Simulation summary

With HSE06 hybrid DFT, we obtain for an added C atom (bonded to 2 C at 1.29 to 1.31 Å with an angle of 175°; 2.3 Å into the 4H-SiC from the interface at the C face (000-1) of 4H-SiC) at interstitial C (charge +2; 2.3 Å into the 4H-SiC from the interface at the C face (000-1) of 4H-SiC) in a stack of SiO2/4H-SiC (polar faces) (remark: one small model of the interface) a q_IAO(C) in the ground state of 0.17 e.